First-principles data

formula  system  theory  remark  intrinsic coercive field from the path's steepest slope (forward) [MV/cm]  intrinsic coercive field from the path's steepest slope (backward) [MV/cm]
magnesium-doped wurtzite ZnO (66.7% of cation sites)  film orientation (0001), biaxial strain -1%, one Mg$_{32}$Zn$_{16}$O$_{48}$ SQS, switching path: uniform, via layered hexagonal  LDA  the same calculation in r2SCAN+rVV10 missed its lab check; real films switch at far lower fields  26.1  26.1
Sr-doped polar orthorhombic ZrO$_{2}$ (Pca2₁) with Sr on 3.12% of cation sites and charge-compensating vacancies on 1.56% of O sites  (001) film, +2% biaxial strain, Zr$_{31}$SrO$_{63}$ SQS cell, homogeneous polarization switching with polar and spacer layers interchanged  r2SCAN+rVV10  this method missed its lab check; the path passes a structure below both polar states; real films switch at far lower fields  21.3  13.6